Computed values

Within GGA-PBEsol, Ba₂SrAlO [P4/mmm] is found to have a density of states within about 0.4 eV of the Fermi level of 0.683 states/eV per atom, a shear modulus (Hill average) of 22.11 GPa, a Young's modulus (Hill average) of 55.60 GPa, an elastic constant C11 of 64.25 GPa, an elastic constant C12 of 16.77 GPa and an elastic constant C13 of 29.24 GPa. ZrTaCr₂O₈ [Cmmm] was studied in mBEEF, where its density of states within about 0.4 eV of the Fermi level equals 0.241 states/eV per atom, its spin polarisation near the Fermi level equals 99.93 % and its largest spin moment on one atom equals 2.627 μB. La substituting for Sr (15-fold site) in Sr3Ir2Ga4 [C2/m] (1 in 12) was studied in SG4, where its density of states within about 0.4 eV of the Fermi level equals 0.607 states/eV per atom. Within rev-vdW-DF2, a lead-for-silver substitution (4-fold site) in Ba₂PdAg₃Sb₄ [P-4m2] (1 in 12) is found to have a density of states within about 0.4 eV of the Fermi level of 0.424 states/eV per atom. Within HSE03+SOC, a sheet of PdZrWSe₆ is found to have a density of states within about 0.4 eV of the Fermi level of 0.198 states/eV per atom. Within BEEF-vdW, CoGaSn [Ima2] is found to have a density of states within about 0.4 eV of the Fermi level of 0.809 states/eV per atom. Cl substituting for Te in Cu2ZnAlTe4 [I-42m] (1 in 16) was studied in DFT-LDA, where its density of states within about 0.4 eV of the Fermi level equals 0.391 states/eV per atom. Within r²SCAN-L, a neutral Ge vacancy (10-fold site) in Ta10Ge5Si [F222] (32-atom cell) is found to have a density of states within about 0.4 eV of the Fermi level of 0.351 states/eV per atom. Within HSE03+SOC, a niobium-for-zirconium substitution (14-fold site) in MgZr₆N [P-1] (1 in 18) is found to have a density of states within about 0.4 eV of the Fermi level of 0.736 states/eV per atom. Within DFT-LDA, Ta3Nb5N8 [P3m1] is found to have a density of states within about 0.4 eV of the Fermi level of 0.138 states/eV per atom. TaIrSi [Pnma] was studied in GGA-PBEsol, where its density of states within about 0.4 eV of the Fermi level equals 0.314 states/eV per atom. A neutral Cu vacancy in Pt3Cu2Al10 [C2/m] (45-atom cell) was studied in GGA-PBEsol, where its density of states within about 0.4 eV of the Fermi level equals 0.359 states/eV per atom. Within DFT-LDA, LaGa₂Ge₂ [P-3m1] is found to have a density of states within about 0.4 eV of the Fermi level of 0.328 states/eV per atom. A selenium-for-tellurium substitution (site 5 of 5) in La₂Te₅ [P2₁/m] (1 in 20) was studied in vdW-DF-cx, where its density of states within about 0.4 eV of the Fermi level equals 0.264 states/eV per atom. Within r²SCAN, a magnesium-for-lead substitution in Zr₅Pb₃ [P6₃/mcm] (1 in 12) is found to have a density of states within about 0.4 eV of the Fermi level of 0.641 states/eV per atom. A zirconium-for-titanium substitution in HfTiIr₄Zn₂ [P4/mmm] (1 in 4) was studied in vdW-DF2 (remark: doubtful: the average over energy may be far from the value at the Fermi level itself, and can even change the other way), where its density of states within about 0.4 eV of the Fermi level equals 0.218 states/eV per atom. Within r²SCAN+SOC, Sn₂Ge₇C₃ [Cm] is found to have a density of states within about 0.4 eV of the Fermi level of 0.055 states/eV per atom. Within r²SCAN, CaAg₃Ga₃ [P2₁/m] is found to have a density of states within about 0.4 eV of the Fermi level of 0.350 states/eV per atom. Pd₃Au₃InSb [Pm] was studied in HSE, where its density of states within about 0.4 eV of the Fermi level equals 0.287 states/eV per atom and its energy of mixing from Pd6InSb and Au6InSb in the P-6m2 structure equals -41.10 meV/atom. Within GGA-PBEsol, a platinum-for-gold substitution in Y₃Au₂Al₃ [P-62m] (16.7% Pt) is found to have a density of states within about 0.4 eV of the Fermi level of 0.622 states/eV per atom. Within MGGAC, a neutral vacant scandium site (next to 3 As, 2 S and 1 Se) in Sc₆As₃SeS₂ [C2/m] (36-atom cell) is found to have a density of states within about 0.4 eV of the Fermi level of 0.306 states/eV per atom. Within r²SCAN+SOC, Pt substituting for Mo in MoP [P3m1] (1 in 18) is found to have a density of states within about 0.4 eV of the Fermi level of 0.374 states/eV per atom. A lithium-for-silver substitution in PtAgCu₅Al [R3m] (1 in 4) was studied in r²SCAN, where its density of states within about 0.4 eV of the Fermi level equals 0.333 states/eV per atom. Within GGA-PBEsol, Zn₂Mo₃O₈ [P6₃mc] (remark: doubtful: this method may have relaxed the cell to another structure than the given one) is found to have a density of states within about 0.4 eV of the Fermi level of 0.104 states/eV per atom.